Simulation summary

* thorium at the Σ7 (321)[-111] symmetric tilt grain boundary in fcc iridium, Γ = 1/0.83 atoms/nm²: RPBE (remark: the same calculation in r2SCAN missed its lab check) solute segregation energy to the lowest-energy site from a substitutional site in bulk Ir (negative if bound) -2.05 eV